Computed values

We ran r2SCAN+rVV10 on orthorhombic Hg2ReF6 (Cmmm) and found that its abs(m_spin) on Re (SOC) is 0.88 μ_B.

When triclinic La6CrSn2S14 (P1) is calculated with DFT-r2SCAN, the abs(m_spin) on Cr (SOC) is 3.38 μ_B.

When rhombohedral AmSb5O12 (R-3m) is calculated with DFT-r2SCAN, the abs(m_spin) on Am (SOC) is 5.51 μ_B and the net spin moment μS from a spin-orbit calculation is 5.82 μB per formula unit.

When monoclinic Tl2Mn3Cl8 (C2/m) is calculated with r2SCAN+U+rVV10, the abs(m_spin) on Mn (SOC) is 4.47 μ_B.